Calculated properties

LuAP (LuAlO3) in Cmcm
functional: r2SCAN
energy above the convex hull: 112 meV/atom
cohesive energy of the solid: 6.79 eV/atom
mass density: 6.87 g/cc
measured: LuAlO3 (perovskite, Pnma): density = 8.34 g/cm³ (single crystal)

hafnium monoboride (HfB) in Cmcm
functional: r2SCAN
heat of formation: -0.78 eV/atom
measured: HfB (phase not stated): formation enthalpy = -47 kcal/mol (298 K)